Calculated properties

When a (11-21)-oriented Al3Cu2Sr surface (#191) is calculated with r2SCAN, the surface energy is 1.19 J/m2.
When Bi14O34S5 (#5) is calculated with HSE06, the calculated band gap is 1.93 eV.
When a neutral O vacancy in CdTeO4 (Pbcn) is calculated with r2SCAN, the change of the net moment by a vacancy is 0.00 μB.
When ordered ZnSe0.125S0.875 (#6) is calculated with r2SCAN+rVV10, the bulk modulus is 79 GPa.
We ran r2SCAN+rVV10 on a (0001)-oriented NbTl2Se2 surface (#160) and found that its surface energy is 0.29 J/m2.
When Al2Zn3MgAgLiO8 (#3) is calculated with r2SCAN, the volume is 11.6 Å³/atom.
When a (10-10)-oriented ZnTa2TiC2 surface (#194) is calculated with r2SCAN, the surface energy is 2.24 J/m2.
When VNi7La16O24F16 (#1) is calculated with r2SCAN+U, the bulk modulus is 103 GPa.